Computed values

With r²SCAN, we obtain for diffusion of the pair of substitutional P and a vacancy on Si sites along the Σ11 (113)[1-10] symmetric tilt grain boundary in fluorite NiSi2 (remark: not checked against measurements) a defect formation energy at the boundary minus that of the same defect in bulk NiSi2 of -0.85 eV.